Simulation summary

Within r2SCAN+rVV10, the reaction Si-O + NH3 → Si-NH2 + H-O of one molecule with one Si-O bond in carbon-doped oxide (SiCOH) with one CH3 per Si (amorphous Si22C22O33H66 model) (selected typical bond: 1.62 Å, target Si coordination: 3 O and 1 C, leaving O coordination: 2 Si, bond angle at that O: 150°, reported for the transition state) (remark: the glass is a bond-switching model) is found to have a q_Bader(attacked Si) of 3.13 e, a net Bader charge on the departing O of -1.55 e, a partial charge (Bader) on the molecule's N of -1.47 e and a Bader charge of the transferred hydrogen of 0.57 e.
Within r2SCAN+rVV10, a shorted capacitor of wurtzite AlN (0001) between Re(0001) electrodes (8 cation planes thick, hcp Re strained to fit the film, abrupt single-domain model) (remark: this method missed its lab check; includes any change in the interface's bonding) is found to have an electron barrier change ΔΦ_n upon polarization switching (away from the electrode minus toward it) of -0.25 eV, an electron barrier for polarization away from the electrode minus that for polarization toward it, with the difference scaled to a thick film of -0.24 eV and an effective screening length of the electrodes of -0.008 Å.
Within r2SCAN, the point defect N_i in Al in Fm-3m is found to have a point-defect relaxation volume from a 216-site supercell calculation of 12.1 Å³ and a minimum interatomic distance between the defect atom and Al of 1.85 Å.
a single W adatom on Sn-substituted Mo(110) (Sn in 1/4 of the top layer) was studied in transition-state theory on RPBE with r2SCAN+rVV10's prefactor (remark: not checked against measurements; the added element's arrangement is assumed; the prefactor is assumed, and may be tenfold off), where its site-exchange rate per path with a top-layer atom, 25 °C equals 2.1e-20 s⁻¹, its site-exchange rate per path with a top-layer atom, 100 °C equals 5.7e-14 s⁻¹, its site-exchange rate per path with a top-layer atom, 250 °C equals 1.2e-06 s⁻¹ and its site-exchange rate per path with a top-layer atom, 400 °C equals 0.014 s⁻¹.
Within rev-vdW-DF2 on r2SCAN+rVV10 geometries, single sodium adatom on suspended monolayer ZrS2 (1T polytype) without defects (remark: the same calculation in r2SCAN+rVV10 missed its lab check) is found to have an E_sheet + E_free atom − E_sheet+atom at the most stable site of 2.45 eV.
SiCl2CH3 adsorbed on Si-terminated HfSi(210) (axes b < c < a) was studied in rev-vdW-DF2, where its nearest surface Hf distance from adsorbate Si equals 2.63 Å, its nearest surface Hf distance from adsorbate Cl equals 2.62 Å, its r(C–H) within the adsorbate equals 1.10 Å, its r(C–Si) within the adsorbate equals 1.88 Å and its d_max(Si-Cl) within the adsorbate equals 2.32 Å.
water attack facilitated by NH3(aq) on the SiN_x model cluster SiF3-NHSiH3 with rupture of the Si–N bond (3 additional explicit water molecules, 1 M etchant, associative mechanism) was studied in ωB97M-V/SMD//B3LYP-D4 (remark: this method missed its lab check; no saddle was found, so a constrained structure stands in for it), where its ΔE‡_el (separated reactants → TS1, Si-O bond formation) equals -30.6 kJ mol⁻¹.
One Ne atom in a-SiO2 after densification (most stable site in a single supercell, center 2.63 Å from the nearest unperturbed host atom, shortest guest–host distance d(Ne–O) = 2.71 Å) was studied in PBE0-D3(BJ) on r2SCAN+rVV10 geometries (remark: not checked against measurements; the glass is a bond-switching model), where its energy of solution from the gas phase (negative if energetically favourable) equals 0.09 eV.
Within r2SCAN + Landauer transport, the N-terminated rock-salt TiN(111) / bcc Mo(110) junction (bottom-up, matched 9:10 in-plane cells, ≤ 0.7% lattice strain, aligned close-packed directions) (remark: this method missed its lab check on sharp joins of pure metals; an idealized interface) is found to have a resistance–area product (RA) of 1.33 fΩ m², a mean probability of reflection for electrons arriving from the underlying TiN of 64.6 %, a 1 − T̄ for electrons incident from the upper Mo (T̄ = mean transmission probability) of 59.2 % and an area-normalized Landauer conductance of 0.4671 ×10¹⁵ S/m².
Within RPBE + transition-state theory with r2SCAN vibrations, interstitial Si in RhSi in Pnma (remark: the same calculation in r2SCAN missed its lab check on diffusion in compounds) is found to have a log₁₀ of the defect's own diffusivity parallel to b (cm²/s, not multiplied by defect concentration) at 300 °C of -6.1.
Within HSE06 (relaxed in HSE06), one N atom replacing one O atom in amorphous In-Ga-Zn oxide (In:Ga:Zn atomic ratio 10:1:1) (at an O site with original In–O bond lengths of 2.07, 2.10 and 2.16 Å) (remark: a learned potential made the glass; not checked against measurements, and a related check on crystals missed; one site in one model) is found to have a U_eff of 1.13 eV.
One CH4 molecule in phosphosilicate glass with one P to eight Si (modelled as Si32P4O74) was studied in r2SCAN on r2SCAN+rVV10 geometries (remark: not checked against measurements; the glass is a bond-switching model; in some cells the gas only turns or shifts at the saddle, or counted from a lower form of the glass, or one of the path's saddles is unconfirmed, so the barrier may be too low), where its activation energy for permeation, from the gas phase to the top of the easiest path through the glass (median of 5 cells) equals 1.55 eV and its median diffusion activation energy E_D (5 cells, maximum along the most favourable pathway through the glass, measured from the most stable site) equals 1.59 eV.
Rh(111) with a 1 ML pseudomorphic Co cap was studied in r2SCAN+rVV10 (remark: the added element's arrangement is assumed), where its work function equals 4.70 eV.
GaN in P63mc (wurtzite, uniaxial tension along [10-10], all other stress components relaxed) was studied in RPBE, where its true tensile stress σ at ε = 1% equals 2.65 GPa, its true tensile stress σ at ε = 2.5% equals 6.55 GPa, its true tensile stress σ at ε = 5% equals 12.8 GPa, its true tensile stress σ at ε = 7.5% equals 18.5 GPa, its true tensile stress σ at ε = 10% equals 23.5 GPa and its true tensile stress σ at ε = 12.5% equals 27.6 GPa.
the gas-phase dissociative electron attachment e⁻ + FeCpH → FeH⁻ + Cp was studied in B2GP-PLYP-D3(BJ)//ωB97X-D3(BJ) (remark: not checked against measurements), where its thermodynamic threshold energy at 0 K equals 3.13 eV.
GaN (wurtzite), Zn content 16.7% and Nb content 8.33% of cation sites (fully relaxed, single Ga36Zn8Nb4N48 SQS) was studied in HSE06 (remark: not checked against measurements), where its c-axis longitudinal speed of sound under open-circuit conditions equals 7.55 km s⁻¹.
Within HISS, V_O defect in the interface region of a-Al2O3 on a-InGaZn4O7 (0.2 Å into the a-InGaZn4O7 from interface 2) (remark: one site in one model; a metastable level in HSE06; the glass itself may hold the carrier; a lower structure may be missing; the same calculation in HSE06 missed its lab check) is found to have a (+2/+1) charge transition level above the a-InGaZn4O7 VBM of 3.37 eV.
Within scalar-relativistic r2SCAN, an isolated neutral Ga–I atom pair (spin-polarized (unrestricted), lowest state found) is found to have a twice the total spin projection (2S_z) at 0.3 Å of 0.00, a twice the total spin projection (2S_z) at 0.35 Å of 0.00, a twice the total spin projection (2S_z) at 0.4 Å of 2, a twice the total spin projection (2S_z) at 0.45 Å of 4, a twice the total spin projection (2S_z) at 0.5 Å of 4 and a twice the total spin projection (2S_z) at 0.7 Å of 0.00.
Within r2SCAN, an In atom (neighbours O at 2.11, 2.14, 2.20 and 2.28 Å; H at 1.80 Å; nearest metal Zn at 3.19 Å; 1.76 Å from the defect) at an O vacancy holding one H (charge +1; as H on metal; the missing O was bonded to 1 In, 1 Ga and 1 Zn; nearest metals In at 1.8 Å, Zn at 2.5 Å, Ga at 2.6 Å, In at 3.2 Å and Zn at 3.4 Å) in non-crystalline In–Ga–Zn oxide with [In]:[Ga]:[Zn] = 1:1:4 (remark: such values missed their lab check, which had only other elements; a learned potential made the glass) is found to have a QCC C_Q for In-115 of -222 MHz and an asymmetry parameter of the nuclear quadrupole interaction of 0.49.
a near-interface N-Si2 dangling bond in the Si2N2O/Si(001) system (0.9 Å into the amorphous Si2N2O from interface 1, total charge 0, reaction: N-H → bare N + H in a nearby bond) was studied in RPBE + transition-state theory with a kT/h prefactor (remark: one path at one site in one model; the bonds that change differ from those named; not checked against measurements), where its decadic logarithm of the forward rate constant in 1/s, corrected for zero-point energy, at 125 °C equals -14.3, its decadic logarithm of the forward rate constant in 1/s, corrected for zero-point energy, at 400 °C equals -3.0, its log10 of the ZPE-corrected reverse rate constant in s⁻¹ at 125 °C equals -8.4 and its log10 of the ZPE-corrected reverse rate constant in s⁻¹ at 400 °C equals 0.6.
the gas-phase dissociative electron attachment e⁻ + YCl3(OMe2) → YCl2(OMe2) + Cl⁻ was studied in r2SCAN-D4//ωB97X-D3(BJ) (remark: not checked against measurements), where its thermodynamic threshold energy at 0 K equals 2.02 eV.
Within transition-state theory on optB88-vdW//r2SCAN+rVV10, the reaction [S]* + SiH2I2 → I* + [S]SiH2I* at a full inhibitor layer of butanethiol (bound by BuSH → C4H9* + S* + ½ H2; 2.7 per nm²) on bare W(110) slab (surface cell area 1.48 nm², p = 10 Pa) (remark: not checked against measurements; the product can fall back, so it assumes a further step that takes 1 s; with estimated vibrations) is found to have a common logarithm of the net per-site reaction rate in s⁻¹ at 250 °C, competition from other reactions ignored of -9.1, a common logarithm of the net per-site reaction rate in s⁻¹ at 400 °C, competition from other reactions ignored of -10.1 and a common logarithm of the net per-site reaction rate in s⁻¹ at 550 °C, competition from other reactions ignored of -10.7.
Within r2SCAN, a Ga atom (bonded to 5 O; 3.92 Å from the defect) at an O vacancy (charge +2; the missing O was bonded to 3 Ga; nearest metals Ga at 2.1 Å, Ga at 2.4 Å, Ga at 3.0 Å, Ga at 3.2 Å and Ga at 3.5 Å) in Ga2O3 in the amorphous phase (remark: not checked against measurements; a learned potential made the glass; the structure isn't a minimum in HSE06; includes a lasting rearrangement of the glass; without the cell's charged background, about 0.2 eV higher per unit of positive charge; with the core hole its sign may differ) is found to have an initial-state gallium 1s core-electron binding energy minus its mean value in the film without defects of 0.01 eV and a defect-induced initial-state shift in the Ga 1s binding energy of the same atom of -0.06 eV.
inward diffusion of C at the Al/Sc-terminated Al3Sc(111) surface (1.1 C atoms/nm², from its most stable site up to 2.15 Å deep to that 2.15 to 4.3 Å deep) was studied in BEEF-vdW + harmonic transition-state theory on rescaled rev-vdW-DF2 geometries and vibrations (remark: not checked against measurements), where its log10 k (k in s⁻¹) at 200 °C equals -7.9, its log10 k (k in s⁻¹) at 300 °C equals -4.2 and its log10 k (k in s⁻¹) at 400 °C equals -1.6.
Interstitial Cl in OsAl in Pm-3m (most stable site, Cl next to 2 Al and 4 Os, Cl taken from Cl2 gas) was studied in RPBE on rescaled r2SCAN geometries (remark: not checked against measurements), where its solution energy without ZPE correction equals 6.18 eV and its ZPE-corrected solution energy (ZPE from r2SCAN) equals 6.23 eV.
the gas-phase dissociative electron attachment e⁻ + iPrOH → iPr + OH⁻ (parent molecule: isopropanol) was studied in CCSD(T)//ωB97X-D3(BJ) (remark: not checked against measurements), where its thermodynamic threshold energy at 0 K equals 2.24 eV.
Within transition-state theory with Eckart tunneling on ωB97M-V//ωB97X-D3(BJ), the gas-phase abstraction Co(tmeda)Cl2 + H → Co(tmeda)Cl + HCl (tmeda: tetramethylethylenediamine) (remark: not checked against measurements; in ωB97M-V at 300 °C it's limited by collisions, so only an upper bound; overstated, as the saddle lies below the reactants) is found to have a log10 of the bimolecular rate constant in cm³/(molecule·s) at 100 °C (high-pressure limit) of -8.7, a log10 of the bimolecular rate constant in cm³/(molecule·s) at 200 °C (high-pressure limit) of -8.6, a log10 of the bimolecular rate constant in cm³/(molecule·s) at 300 °C (high-pressure limit) of -8.6 and a log10 of the bimolecular rate constant in cm³/(molecule·s) at 400 °C (high-pressure limit) of -8.6.
The ligand transfer F* + Hhfac → hfac* + HF, which hands hfac to a top Y atom (originally bonded to 8 F) on (010) surface of YF3 (A = 1.66 nm² per surface cell) was studied in transition-state theory on RPBE//r2SCAN+rVV10 (remark: r2SCAN+rVV10 missed its lab check on barriers; the products lie above the transition state), where its log10 of the rate per vacant site in s⁻¹ for barrier crossing from the gas phase, 1 Torr and 150 °C equals -13.3, its log10 of the rate per vacant site in s⁻¹ for barrier crossing from the gas phase, 1 Torr and 250 °C equals -10.8 and its log10 of the rate per vacant site in s⁻¹ for barrier crossing from the gas phase, 1 Torr and 350 °C equals -9.1.
Within r2SCAN on HSE06 geometries, interstitial P in zinc-blende InP in F-43m (charge +2, spin 1/2, about C3v symmetry, nucleus: P with 4 In at 2.56 to 2.57 Å, 3.19 Å from the atom with the most spin) (remark: this charge is never the stable one; the isotropic part lacks core polarization) is found to have an isotropic ³¹P hyperfine coupling constant of 77.8 MHz and a ³¹P dipolar HFC A_dip (A∥ = A_iso + 2A_dip) of 3.31 MHz.
Within scalar-relativistic r2SCAN, an isolated neutral Be–V atom pair (spin-polarized (unrestricted), lowest state found) (remark: spin-contaminated, so the true ground state's may differ) is found to have a twice the total spin projection (2S_z) at 0.2 Å of 1, a twice the total spin projection (2S_z) at 1.4 Å of 3, a twice the total spin projection (2S_z) at 1.5 Å of 5, a twice the total spin projection (2S_z) at 1.6 Å of 5 and a twice the total spin projection (2S_z) at 1.8 Å of 5.
*CH2CH2OH → *CH2CHOH + *H over Pt(111) was studied in optB88-vdW//rev-vdW-DF2 (remark: not checked against measurements), where its ΔE of reaction with adsorbates at infinite separation equals -0.25 eV.
Within harmonic transition-state theory on rev-vdW-DF2, the reaction Ni(tmeda)Cl2* → Ni(tmeda)Cl* + Cl* on Al/Ni-terminated NiAl(110) (tmeda: tetramethylethylenediamine) (remark: this method missed its lab check on barriers; further bonds break past the saddle) is found to have a log10 of the rate constant of the forward reaction in s⁻¹ at 200 °C of 10.5, a log10 of the rate constant of the forward reaction in s⁻¹ at 300 °C of 10.9, a log10 of the rate constant of the forward reaction in s⁻¹ at 400 °C of 11.2, a log₁₀(k_−1/s⁻¹), reverse step, per site with θ = 1 for each reacting adsorbate, T = 300 °C of 2.8 and a common logarithm of the reaction probability per molecule striking the surface from the gas at 300 °C of 0.0.